{"formula": "InNbO4", "sg": "P2/c", "case": "Cu substituting for In, 25% Cu", "xc": "PBEsol+DMFT", "long-time d-shell moment in the paramagnet (maximum over sites) [μB]": 1.664, "instantaneous d-shell moment (maximum over sites) [μB]": 1.742}
{"formula": "TaW3Se7Te", "sg": "P3m1", "xc": "rVV10", "remark": "doubtful: the cells may be in different spin or electronic states, so their differences needn't come from the stated change", "mean density of states in a window of roughly ±0.4 eV centred on E_F [states/eV per atom]": 0.274}